Li2ZnSiSe4 (space group I-4); HSEsol; E$_{form}$ -1.0 eV atom⁻¹